DFT results

Task: estimate the r2SCAN result for Ba3Sr2Pd [Immm].
Answer: lattice constant a 4.494 Å, b-axis lattice constant 6.342 Å, lattice parameter c 22.50 Å, mass per unit volume 3.591 g cm⁻³, mean nearest-neighbour distance 3.579 Å and shortest interatomic contact 3.158 Å

Q: What does HISS give for tetragonal YRh4B4 [P42/nmc, tetragonal]?
A: The DOS near EF (about ±0.4 eV) is 0.298 states/eV per atom.

Q: What does SevenNet-0 (machine-learned potential) give for orthorhombic U2CoPtSn [Pmc21, orthorhombic] (remark: doubtful: it relaxed to a cell whose proportions differ from the given one's by over 8%)?
A: The transverse sound velocity vt of the polycrystalline aggregate is 1.426 km/s and the Debye temperature from elastic constants is 178.4 K.

Task: estimate the PET-OMat-S (machine-learned potential) result for Ti substituting for W in Ta3W [P4/mmm] (1 in 8).
Answer: energy of substitution 0.20 eV